First-principles data

AlH₃ adsorbate on Al-terminated Al₃Ta(110) bearing 17.9 Ta atoms nm⁻², 1.4 nm² cell by rev-vdW-DF2 (remark: an adsorbed state may be short-lived) => shortest Al–Ta bond length between adsorbate and surface 2.68 Å, shortest H–Ta bond length between adsorbate and surface 1.96 Å, longest intra-adsorbate Al-H bond length 1.81 Å